First-principles data

NiCu4Be4Tl (space group P4/nmm) was studied in r²SCAN (remark: the magnetic order is undecided), where its site magnetic moment (max.) equals 0.22 μB, its magnetization equals 0.02 T, its unsigned degree of spin polarisation at EF equals 1 % and its E(lowest non-FM order) − E(FM) equals 0.3 meV per magnetic atom.